Compound & Symmetry & Theory & Result \\
\hline
Na2InGaS4 & I-4 & PET-OMAD-S (machine-learned potential) & shear modulus (Hill average) 8.78 GPa; Young's modulus (Hill average) 24.09 GPa; elastic constant C11 64.74 GPa; elastic constant C12 27.89 GPa; elastic constant C13 30.81 GPa; elastic constant C33 26.72 GPa \\
LaRuSi3 & I4mm & RPA@r2SCAN & energy of formation -0.64 eV per atom \\